First-principles data

bare W(110) versus hydroxylated monoclinic ZrO2(-111), with 4.5 bridging OH per nm², initial uptake of tetrakis(dimethylamido)hafnium after the inhibitor bis(dimethylamino)dimethylsilane (100 Pa; a full layer wherever it stays), precursor at 10 Pa / transition-state theory on r2SCAN+rVV10 (no better than guessing on published processes) (remark: this method missed its lab check on sticking probabilities; first steps on ideal surfaces, not a film's selectivity; this approach missed its lab check on selectivity; uptake on W(110) may be too high; uptake on ZrO2 may be too low) / log10 of the uptake rate on W(110) over that on ZrO2 (150 °C) 33.5 / log10 of the uptake rate on W(110) over that on ZrO2 (250 °C) 27.3